DFT results

GGA-PBEsol predicts that Rb2SnCd2Te4 [#12] has a S-wave velocity of the polycrystalline material of 1.483 km/s and a Debye temperature from elastic constants of 149.9 K.
GGA-PBEsol predicts that Ag2Zn2In2Te3Se3 [#1] has a S-wave velocity of the polycrystalline material of 1.716 km/s and a Debye temperature from elastic constants of 188.3 K.
GGA-PBEsol predicts that Co4NiAu [#123] has a S-wave velocity of the polycrystalline material of 2.791 km/s and a Debye temperature from elastic constants of 410.4 K.
r²SCAN gives Cu2Ga2Se3S [#5] a S-wave velocity of the polycrystalline material of 2.517 km/s and a Debye temperature from elastic constants of 303.6 K.